First-principles data

Cr2Mo2FeCoB4 (P2/m) by SevenNet-l3i5 (machine-learned potential) -> volume per atom 9.7 Å³/atom
hcp Mg, silicon substitutional, 6.25% Si-doped by GGA-PBEsol -> unit-cell parameter a 3.123 angstrom, length of lattice vector c 5.122 angstrom, doped-site bond distance d_avg, averaged over the 12 nearest neighbours 3.080 angstrom, relative change in volume per atom -3.402 %
hexagonal BaFe2Al9 (#191), chromium on the iron site, 1 out of 4 by GGA-PBEsol (remark: doubtful: it includes the strain energy of another functional's geometry) -> energy of substitution 1.71 eV
trigonal YScInN3 (#156), hafnium on the yttrium site, 1 out of 4 by GGA-PBEsol -> unit-cell parameter a 3.293 angstrom, length of lattice vector c 7.934 angstrom, doped-site bond distance d_avg, averaged over the 6 nearest neighbours 2.250 angstrom, relative change in volume per atom -1.911 %
TiW3Al2C2 (P3m1) by PET-OMat-S (machine-learned potential) -> bulk modulus B_0 184 GPa
coloradoite (HgTe), neutral interstitial hydrogen atom, 32-site supercell by GGA-PBEsol -> maximum atomic displacement in the host lattice 0.624 angstrom
α-cristobalite-like CO2 by r²SCAN -> calculated smallest valence-to-conduction band gap at the same k-point 7.697 eV
Li2ZrTeO6 (R3), Cu substituting for Li (site 2 of 2), 1 in 8 by GGA-PBE -> energy of substitution 3.46 eV